Calculated properties

r2SCAN+rVV10 run on α-cristobalite SiO2(101) with 4.9 NH2 per nm², etch step (*O)3Si(OH) + H2O(g) + H2O(g) → (*O)2Si(OH)2 + *OH + H2O(g) (H2O breaking the Si-O back bond, with a second H2O as the proton's relay), 1.63 nm² cell (remark: not checked against measurements; a better way to the gas may need less; the surface is metastable, as it has a lower form) finished: desorption energy E_des of the volatile product = 0.45 eV
r²SCAN run on a-HfO2, initially bare, with O swapped for 2 Cl at 2.5 nm⁻², recoil ejection of HfCl4 from the surface, kick along the outward normal to the group HfCl4 as a whole with ligands that it shared with its neighbours, which has 2 Hf-O and 4 Cl-Hf bonds to the surface and whose Hf lies 2.38 Å below the highest atom, 1.19 nm² cell at 0 K (remark: not checked against measurements; a learned potential made the glass) finished: rigid separation energy of neutral HfCl4 from the surface (no atoms relaxed) = 14.20 eV